Computed values

| Crystal | Space group | Case | Functional | Remark | net magnetic moment of the simulation cell (spin only) [Bohr magnetons] | Largest atomic spin magnetic moment [Bohr magnetons] |
|---|---|---|---|---|---|---|
| Mg3NiO4 | Cmmm, orthorhombic | neutral Mg vacancy (V_Mg) (site 1 of 2), 32 atoms/cell | r²SCAN | - | 6 | 1.489 |
| ZnC2O4 | P21/c | Ag substituting for Zn, 1 in 4 | rVV10 | - | 1 | 0.447 |
| gallium(II) sulfide | R-3m, rhombohedral | Ga-site vanadium, 1 of 14 replaced | LDA | - | 2 | 1.704 |
| Mo3SnS5Se3 | P3m1 | neutral Sn-on-S antisite (site 1 of 5), 36-atom cell | HSE12s | doubtful | 0.222 | 0.092 |
| Sc2ZnO4 | R3m | N substituting for O (site 2 of 4), 1 in 16 | MS-PBEl | - | 0.999 | 0.514 |
| CaLa2HfO6 | R3 | V substituting for Hf, 1 in 4 | TASK | - | 1 | 1.048 |
| C40 chromium disilicide | - | Si-site Br (Br_Si), 1 of 18 replaced | PBEsol+U | doubtful: the moment doesn't fit the electron count, so bands are partly filled on this k-mesh | 14.24 | 2.194 |
| RbMnCl3 | Pm-3m | neutral Mn vacancy, 40-atom cell | TASK | - | 3 | 4.577 |
| titanium trisulfide | P2_1/m, monoclinic | S-site Ir (Ir_S) (site 2 of 3), 1 of 24 replaced | optB88-vdW | doubtful: the moment doesn't fit the electron count, so bands are partly filled on this k-mesh | 0.875 | 0.401 |
| anatase titania | I4_1/amd, tetragonal | neutral O vacancy (V_O), 30 atoms/cell | WC | doubtful | 0.211 | 0.058 |
| FeGa3 | P42/mnm | Te substituting for Ga (3-fold site), 1 in 24 | GGA-PBEsol | doubtful: the moment doesn't fit the electron count, so bands are partly filled on this k-mesh | 0.860 | 0.341 |
| Sc2FeS4 | I4_1/amd, tetragonal | Fe-site Cd (Cd_Fe), 1 of 4 replaced | HSE | - | 12 | 3.517 |